Computed values

| Crystal | Symmetry | Method | Remark | Electron effective mass m* [m_0] |
|---|---|---|---|---|
| RbY2AgS4 | P-6m2 | PBEsol | - | 0.68 |
| LiTl2AlF6 | Fm-3m | WC | - | 0.44 |
| ZnGa6SiN8 | P-42m | r²SCAN+D3(BJ)-ATM | - | 0.20 |
| Ca2ScBiO6 | R-3 | r2SCAN | - | 0.77 |
| GaPOS3 | P1 | PBEsol | - | 0.80 |
| CsRbLi2Sn2S4 | Cm | HSE06 | doubtful: it relaxed to a cell whose proportions differ from the given one's by over 8% | 0.34 |
| Ga7P2As3Sb2 | R3m | HISS | - | 0.12 |
| MgBi2F12 | P-1 | rVV10 | - | 0.86 |
| ZnV2O6 | Amm2 | WC | - | 1.55 |
| Mg2CdTeSe2 | Cc | revTPSS | - | 0.17 |
| AlCdInO4 | R3m | r2SCAN | - | 0.26 |
| BaCuBiSe3 | P21/m | r2SCAN | - | 0.31 |
| Cd4SnS5 | Imm2 | PBEsol | - | 0.68 |
| KCl2F | P4/mmm | LAK | - | 0.58 |
| Cs3RbNi2O4 | Amm2 | r2SCAN | - | 4.78 |
| NaSnP | R3m | PBEsol | - | 0.26 |
| Ca2CdZnTe4 | I-4 | mTASK | - | 0.84 |
| Au3VS3Se | R3m | PBEsol | doubtful | 0.52 |
| B2NP | P3m1 | optB88-vdW | - | 0.43 |
| MgCdO2 | I-42d | LDA | - | 0.23 |
| CaTeF6 | C2/m | HSE06 | doubtful | 1.11 |
| BeZn3SeTe3 | Pmm2 | PBEsol+SOC | - | 0.13 |
| B4P2AsSb | P-4m2 | r2SCAN | - | 0.30 |
| Na2TlAsSe4 | I-42m | r²SCAN-L | - | 2.63 |
| Rb3TaSe2Po2 | Fmm2 | rev-vdW-DF2 | - | 0.91 |
| Ba6Cu2AuBi3 | Immm | HSE06 | doubtful | 0.15 |
| Ca2Y2AgAuTe6 | Amm2 | BEEF-vdW | - | 0.65 |
| Hg3Zn5S7Se | P3m1 | optB88-vdW | - | 0.09 |
| K2SnPbF6 | Pm | PBEsol | doubtful | 0.88 |
| CsLiTeBr6 | P312 | TASK | doubtful | 3.83 |
| Na2HfO3 | C2/c | PBEsol | - | 0.50 |
| Mg2SiGeO6 | R3 | mBJ | - | 0.50 |